First-principles data

According to HSE06 hybrid DFT, monoclinic HgMoO4 [C2/c, monoclinic] has a net spin moment of 0.00 Bohr magnetons per atom.

According to r2SCAN meta-GGA, trigonal K2MgIn6 [P-3m1, trigonal] has a net spin moment of 0.00 Bohr magnetons per atom.

At the r2SCAN meta-GGA level, orthorhombic LiAu2Bi [Cmcm, orthorhombic] shows a net spin moment of 0.00 Bohr magnetons per atom.

At the r2SCAN+rVV10 level, anti-Ruddlesden-Popper Sr4Sb2O [I4/mmm] shows a net spin moment of 0.00 Bohr magnetons per atom.

At the optB86b-vdW level, orthorhombic IrBr2F2 [Cmmm, orthorhombic] shows a net spin moment of 0.00 Bohr magnetons per atom.

At the HSE06+D3 level, monoclinic PbHg2S3 [C2, monoclinic] shows a net spin moment of 0.00 Bohr magnetons per atom.

At the r2SCAN meta-GGA level, trigonal MgH [P-3m1, trigonal] shows a net spin moment of 0.00 Bohr magnetons per atom.

At the DFT (PBE) level, hexagonal GaSF [P-6m2, hexagonal] shows a net spin moment of 0.00 Bohr magnetons per atom.